transition-state theory on r2SCAN+rVV10 predicts that the reaction C4H9S* + H2O → BuSH + OH* at a full inhibitor layer of butanethiol (bound by BuSH → C4H9S* + ½ H2; 5.7 per nm²) on bare Ru(0001) surface (1.57 nm² supercell, gas pressure 10 Pa) (remark: this method missed its lab check on layers' densities and losses; a higher saddle may lie on the way) has an Arrhenius activation energy of the surface reaction starting from the adsorbed state at 250 °C of 1.07 eV, a log10 of the pre-exponential factor for the reaction from the adsorbed state in s⁻¹ at 250 °C of 11.6, a log k (base 10, k in s⁻¹) for the surface reaction from the adsorbed state at 250 °C of 1.3, a log10 of the back-reaction rate constant in s⁻¹ at 250 °C of 12.4 and a lg of the reactive collision probability at the surface at 250 °C of -17.6. transition-state theory on ωB97M-V//r2SCAN+rVV10 gives the reaction O-H* + HfCp2Cl2 → O-Hf(C5H5)2Cl* + HCl (HfCp2Cl2 = dichlorobis(cyclopentadienyl)hafnium) on amorphous SiO2 with a methylated surface, used as a model of SiOCH, having 2.8 Si-CH3 and 1.4 OH per square nanometer (1.45 nm² supercell, gas pressure 10 Pa) (remark: r2SCAN+rVV10 missed its lab check on sticking probabilities; one patch of a glass that a learned potential made; the slab may have a lower form) an Arrhenius activation energy of the surface reaction starting from the adsorbed state at 250 °C of 0.60 eV, a log k (base 10, k in s⁻¹) for the surface reaction from the adsorbed state at 250 °C of 6.0, a log10 of the back-reaction rate constant in s⁻¹ at 250 °C of 7.6 and a lg of the reactive collision probability at the surface at 250 °C of -4.0. transition-state theory on HSE06-D3(BJ)//r2SCAN+rVV10 gives the reaction OH* + BuCCH → C6H9* + H2O (BuCCH = 1-hexyne) on amorphous HfO2 with 6.7 OH/nm² (1.19 nm² supercell, gas pressure 10 Pa) (remark: r2SCAN+rVV10 missed its lab check on sticking probabilities; one patch of a glass that a learned potential made) an Arrhenius activation energy of the surface reaction starting from the adsorbed state at 250 °C of 0.98 eV, a log k (base 10, k in s⁻¹) for the surface reaction from the adsorbed state at 250 °C of 2.8, a log10 of the back-reaction rate constant in s⁻¹ at 250 °C of 10.5 and a lg of the reactive collision probability at the surface at 250 °C of -5.2. transition-state theory on rev-vdW-DF2//r2SCAN+rVV10 gives the reaction CoCp2 → C10H9Co* + H* (by C-H scission; CoCp2 = bis(cyclopentadienyl)cobalt) at a full inhibitor layer of acetylacetone (enol) (bound by Hacac → C5H7O2* + ½ H2; 2.7 per nm²) on bare Co(0001) surface (1.47 nm² supercell, gas pressure 10 Pa) (remark: not checked against measurements; the inhibitors move aside, over an unknown barrier; with estimated vibrations) an Arrhenius activation energy of the surface reaction starting from the adsorbed state at 250 °C of 2.34 eV, a log k (base 10, k in s⁻¹) for the surface reaction from the adsorbed state at 250 °C of -11.4 and a lg of the reactive collision probability at the surface at 250 °C of -23.3. transition-state theory on rev-vdW-DF2//r2SCAN+rVV10 gives the reaction HfCl4 → HfCl4* (between the inhibitors) at a full inhibitor layer of (dimethylamino)trimethylsilane (bound by SiMe3(NMe2) → SiC5H14N* + ½ H2; 2.0 per nm²) on bare W(110) (1.48 nm² cell, gas at 10 Pa) (remark: not checked against measurements; from a constrained structure, not a true saddle; the inhibitors move aside, over an unknown barrier; the top may be a constrained point on the way into the layer; with estimated vibrations) an Arrhenius activation energy of the surface reaction starting from the adsorbed state at 250 °C of 0.50 eV, a log k (base 10, k in s⁻¹) for the surface reaction from the adsorbed state at 250 °C of 7.4, a log10 of the back-reaction rate constant in s⁻¹ at 250 °C of -1.9 and a lg of the reactive collision probability at the surface at 250 °C of -7.0. transition-state theory on r2SCAN+rVV10 predicts that the reaction O-H* + Ru(tmm)(CO)3 → O-Ru(CO)3(tmm·H)* (Ru(tmm)(CO)3 = tricarbonyl(trimethylenemethane)ruthenium) at a full inhibitor layer of acetylacetone (enol) (bound by Hacac + OH* → C5H7O2* + H2O; 2.0 per nm²), less one molecule per cell, on amorphous TiO2 with 4.1 OH/nm² (1.46 nm² supercell, gas pressure 10 Pa) (remark: not checked against measurements; one patch of a glass that a learned potential made; with estimated vibrations) has an Arrhenius activation energy of the surface reaction starting from the adsorbed state at 250 °C of 1.07 eV, a log10 of the pre-exponential factor for the reaction from the adsorbed state in s⁻¹ at 250 °C of 12.7, a log k (base 10, k in s⁻¹) for the surface reaction from the adsorbed state at 250 °C of 2.4, a log10 of the back-reaction rate constant in s⁻¹ at 250 °C of 5.6 and a log10 of forward reaction events per site per second at 250 °C, disregarding the reverse reaction of -4.4. transition-state theory on optB88-vdW//r2SCAN+rVV10 gives the reaction RuO4 → RuO4* (in which the surface's Si-N bond parts) at a full inhibitor layer of CF3COOH (bound by CF3COOH + NH2* → C2O2F3* + NH3; 3.4 per nm²), less one molecule per cell, on a-Si3N4 with an areal density of 4.3 per nm² for NH2 and 4.3 per nm² for NH (1.16 nm² supercell, gas pressure 10 Pa) (remark: not checked against measurements; a lower path may exist; a structure isn't fully relaxed; from a constrained structure, not a true saddle; its edge-sharing tetrahedra may be unusually reactive; one patch of a glass that a learned potential made; the slab has a lower form; with estimated vibrations) an Arrhenius activation energy of the surface reaction starting from the adsorbed state at 250 °C of 4.77 eV, a log k (base 10, k in s⁻¹) for the surface reaction from the adsorbed state at 250 °C of -33.7 and a lg of the reactive collision probability at the surface at 250 °C of -43.9. transition-state theory on optB88-vdW//r2SCAN+rVV10 predicts that the reaction O-H* + Hf(NMe2)4 → O-Hf(NMe2)3* + HNMe2 (Hf(NMe2)4 = tetrakis(dimethylamido)hafnium) at a full inhibitor layer of acetylacetone (enol) (bound by Hacac + OH* → C5H7O2* + H2O; 3.6 per nm²) on amorphous Al2O3 with 7.2 OH/nm² (1.11 nm² supercell, gas pressure 10 Pa) (remark: not checked against measurements; from a constrained structure, not a true saddle; one patch of a glass that a learned potential made; the slab has a lower form; with estimated vibrations) has an Arrhenius activation energy of the surface reaction starting from the adsorbed state at 250 °C of 1.77 eV, a log k (base 10, k in s⁻¹) for the surface reaction from the adsorbed state at 250 °C of -4.0 and a lg of the reactive collision probability at the surface at 250 °C of -18.4. transition-state theory on HSE06-D3(BJ)//r2SCAN+rVV10 gives the reaction O-H* + Si(nPr)(OMe)3 → O-Si(nPr)(OMe)2* + MeOH (Si(nPr)(OMe)3 = trimethoxy(propyl)silane) on Cu2O(100) with 5.6 bridging OH/nm² (model of native copper oxide) (1.43 nm² supercell, gas pressure 10 Pa) (remark: r2SCAN+rVV10 missed its lab check on sticking probabilities) an Arrhenius activation energy of the surface reaction starting from the adsorbed state at 250 °C of 1.07 eV, a log k (base 10, k in s⁻¹) for the surface reaction from the adsorbed state at 250 °C of 0.4, a log10 of the back-reaction rate constant in s⁻¹ at 250 °C of -1.9 and a lg of the reactive collision probability at the surface at 250 °C of -8.5. transition-state theory on r2SCAN+rVV10 gives the reaction [C4H9S]* + Ru(tmm)(CO)3 → [C4H9S]Ru(tmm)(CO)2* + CO (Ru(tmm)(CO)3 = tricarbonyl(trimethylenemethane)ruthenium) at a full inhibitor layer of butanethiol (bound by BuSH + OH* → C4H9S* + H2O; 3.8 per nm²), less one molecule per cell, on disordered RuO2/Ru(0001) with 3.8 OH nm⁻², a stand-in for ruthenium's native oxide (1.57 nm² supercell, gas pressure 10 Pa) (remark: not checked against measurements; an unconfirmed saddle; one patch of a glass that a learned potential made; the reference layer relaxed to a lower form; with estimated vibrations) an Arrhenius activation energy of the surface reaction starting from the adsorbed state at 250 °C of 1.98 eV, a log10 of the pre-exponential factor for the reaction from the adsorbed state in s⁻¹ at 250 °C of 12.4, a log k (base 10, k in s⁻¹) for the surface reaction from the adsorbed state at 250 °C of -6.6 and a log10 of the back-reaction rate constant in s⁻¹ at 250 °C of 5.2. transition-state theory on HSE06-D3(BJ)//r2SCAN+rVV10 gives the reaction O-H* + Ru(C6H6)(chd) → O-Ru(C6H6)(chd·H)* (Ru(C6H6)(chd) = (benzene)(1,3-cyclohexadiene)ruthenium) on amorphous Ta2O5 with 4.7 OH/nm² (1.27 nm² supercell, gas pressure 10 Pa) (remark: r2SCAN+rVV10 missed its lab check on sticking probabilities; a lower path may exist; one patch of a glass that a learned potential made; the slab has a lower form) an Arrhenius activation energy of the surface reaction starting from the adsorbed state at 250 °C of 0.59 eV, a log k (base 10, k in s⁻¹) for the surface reaction from the adsorbed state at 250 °C of 6.8 and a log10 of forward reaction events per site per second at 250 °C, disregarding the reverse reaction of 4.1. transition-state theory on rev-vdW-DF2//r2SCAN+rVV10 gives the reaction O-H* + Ru(tmm)(CO)3 → O-Ru(CO)3(tmm·H)* (Ru(tmm)(CO)3 = tricarbonyl(trimethylenemethane)ruthenium) at a full inhibitor layer of (dimethylamino)trimethylsilane (bound by SiMe3(NMe2) + H* → SiC3H9* + C2H7N; 2.7 per nm²) on amorphous WO3 slab with a surface OH density of 4.1 per nm², modeling the native oxide on tungsten (1.46 nm² supercell, gas pressure 10 Pa) (remark: not checked against measurements; a higher saddle may lie on the way; one patch of a glass that a learned potential made; with estimated vibrations) an Arrhenius activation energy of the surface reaction starting from the adsorbed state at 250 °C of 3.04 eV, a log k (base 10, k in s⁻¹) for the surface reaction from the adsorbed state at 250 °C of -16.3, a log10 of the back-reaction rate constant in s⁻¹ at 250 °C of 12.3 and a log10 of forward reaction events per site per second at 250 °C, disregarding the reverse reaction of -26.7. transition-state theory on r2SCAN+rVV10 gives the reaction [C4H9S]* + Hf(NMe2)4 → NMe2* + [C4H9S]Hf(NMe2)3 (Hf(NMe2)4 = tetrakis(dimethylamido)hafnium) at a full inhibitor layer of butanethiol (bound by BuSH → C4H9S* + H*; 5.1 per nm²), less one molecule per cell, on clean C54-TiSi2(001) (1.57 nm² supercell, gas pressure 10 Pa) (remark: not checked against measurements; from a constrained structure, not a true saddle; the slab has a lower form; the true top may be higher; with estimated vibrations) an Arrhenius activation energy of the surface reaction starting from the adsorbed state at 250 °C of 2.20 eV, a log10 of the pre-exponential factor for the reaction from the adsorbed state in s⁻¹ at 250 °C of 8.1, a log k (base 10, k in s⁻¹) for the surface reaction from the adsorbed state at 250 °C of -13.1 and a lg of the reactive collision probability at the surface at 250 °C of -25.6. transition-state theory on r2SCAN+rVV10 gives the reaction O-H* + Hf(OiPr)4 → O-Hf(OiPr)3* + iPrOH (Hf(OiPr)4 = tetraisopropoxohafnium) on wurtzite CoO(0001) with 5.7 bridging OH per nm² (a model of cobalt's native oxide) (1.40 nm² cell, gas at 10 Pa) (remark: this method missed its lab check on sticking probabilities; includes a rearrangement of the surface) an Arrhenius activation energy of the surface reaction starting from the adsorbed state at 250 °C of 0.40 eV, a log10 of the pre-exponential factor for the reaction from the adsorbed state in s⁻¹ at 250 °C of 13.1 and a log k (base 10, k in s⁻¹) for the surface reaction from the adsorbed state at 250 °C of 9.3. transition-state theory on ωB97M-V//r2SCAN+rVV10 gives the reaction N-H* + Hf(NEtMe)4 → N-Hf(NEtMe)3* + HNEtMe (Hf(NEtMe)4 = tetrakis(ethylmethylamido)hafnium) on AlN(0001) with 0.75 ML NH2 + 0.25 ML NH3 on the surface Al atoms (1.00 nm² supercell, gas pressure 10 Pa) (remark: r2SCAN+rVV10 missed its lab check on sticking probabilities; crowded by its periodic images; the polar slab has an unscreened field) an Arrhenius activation energy of the surface reaction starting from the adsorbed state at 250 °C of 0.97 eV, a log k (base 10, k in s⁻¹) for the surface reaction from the adsorbed state at 250 °C of 1.8, a log10 of the back-reaction rate constant in s⁻¹ at 250 °C of 11.9 and a lg of the reactive collision probability at the surface at 250 °C of -8.1. transition-state theory on optB88-vdW//r2SCAN+rVV10 gives the reaction AlEt3 → C6H14Al* + H* (by C-H scission; AlEt3 = triethylaluminium) on bare Cu(111) surface (0.88 nm² supercell, gas pressure 10 Pa) (remark: r2SCAN+rVV10 missed its lab check on sticking probabilities; crowded by its periodic images) an Arrhenius activation energy of the surface reaction starting from the adsorbed state at 250 °C of 0.79 eV, a log k (base 10, k in s⁻¹) for the surface reaction from the adsorbed state at 250 °C of 5.7, a log10 of the back-reaction rate constant in s⁻¹ at 250 °C of 9.1 and a lg of the reactive collision probability at the surface at 250 °C of -2.5. transition-state theory on r2SCAN+rVV10 predicts that the reaction O-H* + HfCp2Me2 → O-Hf(C5H5)2Me* + CH4 (HfCp2Me2 = bis(cyclopentadienyl)dimethylhafnium) on hydroxylated monoclinic ZrO2 (-111) surface with a bridging OH density of 4.5 nm⁻² (1.33 nm² supercell, gas pressure 10 Pa) (remark: this method missed its lab check on sticking probabilities; includes a rearrangement of the surface) has an Arrhenius activation energy of the surface reaction starting from the adsorbed state at 250 °C of 0.33 eV, a log10 of the pre-exponential factor for the reaction from the adsorbed state in s⁻¹ at 250 °C of 12.0 and a log k (base 10, k in s⁻¹) for the surface reaction from the adsorbed state at 250 °C of 8.8. transition-state theory on r2SCAN+rVV10 predicts that the reaction N-H* + MoCl5 → N-MoCl4* + HCl on TiN(111) surface with 1 ML of NH at the lattice positions of the next N layer (0.93 nm² supercell, gas pressure 10 Pa) (remark: this method missed its lab check on sticking probabilities; a lower path may exist; crowded by its periodic images; the adsorbed molecule is an ion) has an Arrhenius activation energy of the surface reaction starting from the adsorbed state at 250 °C of 1.35 eV, a log10 of the pre-exponential factor for the reaction from the adsorbed state in s⁻¹ at 250 °C of 11.8 and a log k (base 10, k in s⁻¹) for the surface reaction from the adsorbed state at 250 °C of -1.2. transition-state theory on optB88-vdW//r2SCAN+rVV10 predicts that the reaction Ru(tmm)(CO)3 → Ru(tmm)(CO)2* + CO (Ru(tmm)(CO)3 = tricarbonyl(trimethylenemethane)ruthenium) at a full inhibitor layer of 3-hexyne (bound by hexyne + H* → C6H11*; 2.7 per nm²), less one molecule per cell, on a-MoO3 surface (4.1 OH nm⁻²) representing the native oxide of molybdenum (1.46 nm² supercell, gas pressure 10 Pa) (remark: not checked against measurements; an unconfirmed saddle; one patch of a glass that a learned potential made; with estimated vibrations) has an Arrhenius activation energy of the surface reaction starting from the adsorbed state at 250 °C of 1.91 eV, a log k (base 10, k in s⁻¹) for the surface reaction from the adsorbed state at 250 °C of -5.0, a log10 of the back-reaction rate constant in s⁻¹ at 250 °C of 11.0 and a lg of the reactive collision probability at the surface at 250 °C of -13.4. transition-state theory on optB88-vdW//r2SCAN+rVV10 gives the reaction O-H* + Ru(tmm)(CO)3 → O-Ru(CO)3(tmm·H)* (Ru(tmm)(CO)3 = tricarbonyl(trimethylenemethane)ruthenium) on amorphous InGaZnO4 with 6.9 OH per nm² (1.16 nm² cell, gas at 10 Pa) (remark: r2SCAN+rVV10 missed its lab check on sticking probabilities; a lower path may exist; one patch of a glass that a learned potential made; the saddle may be that of another motion; the slab has a lower form) an Arrhenius activation energy of the surface reaction starting from the adsorbed state at 250 °C of 1.07 eV, a log k (base 10, k in s⁻¹) for the surface reaction from the adsorbed state at 250 °C of 2.1, a log10 of the back-reaction rate constant in s⁻¹ at 250 °C of 3.4 and a log10 of forward reaction events per site per second at 250 °C, disregarding the reverse reaction of -2.8. transition-state theory on ωB97M-V//r2SCAN+rVV10 gives the reaction N-H* + Ge2H6 → N-GeH3* + GeH4 on NH2/OH/NH-terminated amorphous Si2N2O (1.7, 3.4 and 3.4 groups/nm², respectively) (1.18 nm² supercell, gas pressure 10 Pa) (remark: r2SCAN+rVV10 missed its lab check on sticking probabilities; a higher saddle may lie on the way; an approximate top, which may be no true saddle; its edge-sharing tetrahedra may be unusually reactive; one patch of a glass that a learned potential made; the slab has a lower form; with estimated vibrations) an Arrhenius activation energy of the surface reaction starting from the adsorbed state at 250 °C of 1.74 eV, a log k (base 10, k in s⁻¹) for the surface reaction from the adsorbed state at 250 °C of -5.0, a log10 of the back-reaction rate constant in s⁻¹ at 250 °C of -1.1 and a lg of the reactive collision probability at the surface at 250 °C of -16.6. transition-state theory on optB88-vdW//r2SCAN+rVV10 predicts that the reaction MoCl5 → MoCl4* + Cl* at a full inhibitor layer of trimethoxy(propyl)silane (bound by Si(nPr)(OMe)3 → SiC6H15O3* + ½ H2; 1.8 per nm²), less one molecule per cell, on bare Pt(111) surface (1.67 nm² supercell, gas pressure 10 Pa) (remark: not checked against measurements; its electronic state is in doubt; with estimated vibrations) has an Arrhenius activation energy of the surface reaction starting from the adsorbed state at 400 °C of 0.25 eV, a log k (base 10, k in s⁻¹) for the surface reaction from the adsorbed state at 400 °C of 11.4, a log10 of the back-reaction rate constant in s⁻¹ at 400 °C of 10.8 and a log10 of forward reaction events per site per second at 400 °C, disregarding the reverse reaction of 4.1.